First-principles data

Task: estimate the HSE06 result for a rhenium-on-aluminum substitution in AlTi₃C [#166] (1 in every 7 substituted).
Answer: N(E) within ~0.4 eV of EF 0.405 states/eV per atom

Q: What does r2SCAN+SOC give for Zn substituting for Cu in AgCu2Ga2 [P4/mbm] (1 in 12)?
A: The N(E) within ~0.4 eV of EF is 0.205 states/eV per atom.